First-principles data

Q: What does r2SCAN give for RhSbTe (P2₁3)?
A: The theoretical density is 8.73 g/cm³, the formation energy with respect to competing phases is -59 meV/atom and the cohesive energy of the solid is 3.97 eV per atom.
Experiment gives RhSbTe (pyrite type) a density of 8.96 g/cm³ (298 K, X-ray density).

Task: estimate the r2SCAN+rVV10 result for Zn₄P₂Te (Fd3̄m).
Answer: theoretical density 5.16 g/cm³, formation energy with respect to competing phases 83 meV/atom and cohesive energy of the solid 2.59 eV per atom

Task: estimate the AMSET (on r2SCAN's bands) result for KZnAs (P6₃/mmc) (wavelength: 630, thickness: 600, diameter: 10, bias: 0.5, gap: HSE06, bands: semilocal).
Answer: electron mobility in the photodiode 573.6 cm² V⁻¹ s⁻¹ and μp in the photodiode 118.8 cm² V⁻¹ s⁻¹

Task: estimate the r2SCANh result for BaAcGaTiO₆ (F4̄3m).
Answer: ε_inf 4.71, frequency of the softest optical mode at the Brillouin-zone center 86 cm⁻¹ and ω_max(Γ) with LO–TO splitting 767 cm⁻¹

Q: What does r2SCAN+U give for Nd₂Mn₂O₇ (Fd3̄m)?
A: The theoretical density is 6.44 g/cm³ and the formation energy with respect to competing phases is 22 meV/atom.

Q: What does PBEsol give for the (210) face of HfTiNb₂ (F4̄3m)?
A: The γ_surf is 2.08 J m-2.

Q: What does HSE06 give for CuGaAlF7 (P-1)?
A: The calculated minimum vertical gap between the valence and conduction bands is 3.59 eV and the calculated Eg^SOC is 3.57 eV.

Task: estimate the r2SCAN+rVV10 result for the (111) surface of Zr3Ag (Pm-3m).
Answer: work function Φ 3.98 eV

Q: What does r2SCAN give for Ni₅Cu₃Be₄ZnAl (P4mm)?
A: The net magnetization is 0.00 Bohr magnetons per atom.

Q: What does HSE06 give for alpha-tin monoxide (P4/nmm)?
A: The calculated minimum vertical gap between the valence and conduction bands is 2.71 eV.
In experiments on it, the smallest direct gap is 2.27 eV.

Task: estimate the r2SCAN+rVV10 result for InSbTe (Pnma) (temperature: 300).
Answer: lattice thermal conductivity κL in the c direction at room temperature from the phonon BTE with the r2SCAN functional 0.74 W/(m·K)

Q: What does r2SCAN+U give for Ga₂V₃O₈ (C2/c)?
A: The enthalpy of formation is -2.36 eV per atom.

Q: What does r2SCAN give for K₄Ni₃Si₁₂P₈ (Pm3̄n)?
A: The shear modulus μ is 58 GPa and the modulus of elasticity is 141 GPa.

Task: estimate the r2SCAN result for KMn₄As₃ (P4/mmm).
Answer: enthalpy of formation -0.57 eV per atom

Q: What does Boltzmann equation in PET-OMat, on a structure that the potential relaxed and DFT didn't give for CeThO₄ (P4/mmm) (temperature: 300)?
A: The wave-like tunneling fraction of κL at room temperature from the Boltzmann transport equation with a machine learning potential is 6.01 %, the 4-phonon scattering normalised by total scattering for heat-transporting modes at room temperature (phonon Boltzmann equation, MLFF) is 6.4 %, the mean free path above which phonons carry half of the heat at room temperature (Boltzmann transport, machine-learned potential) is 8.2 nm, the κL along a at room temperature (MLIP, BTE) is 8.62 W/(m·K), the κ_lat along the b axis at room temperature from the phonon Boltzmann equation with a machine-learned potential is 8.62 W/(m·K) and the κph ∥ c (300 K, BTE, ML potential) is 7.22 W/(m·K).

Q: What does HSE06 give for Cs4Mg3Br4Cl6 (Cmce)?
A: The calculated minimum vertical gap between the valence and conduction bands is 5.88 eV and the calculated Eg^SOC is 5.73 eV.